First-principles data

IrSi (space group P213)
functional: SevenNet-l3i5 (machine-learned potential)
remark: without LO-TO splitting
highest Γ-point phonon frequency: 287 1/cm

TiSi2O6 (space group C222)
functional: r²SCAN
calculated energy gap: 4.53 eV

YSc3InN5 (space group R3m)
functional: PET-MAD-S 1.6 (machine-learned potential)
ΔEf: -1.70 eV/atom

Li2TaNbO6 (space group R-3), +3% uniaxial strain along [11-20], other dimensions held
functional: HSE06@PBE
calculated energy gap: 4.61 eV